{"compound": "KIF4", "space_group": "C2/m", "method": "PBE0", "magnetization M [μ_B/atom]": 0.0}
{"compound": "CaY₂H₄", "space_group": "R3̄m", "method": "r²SCAN", "magnetization M [μ_B/atom]": 0.2}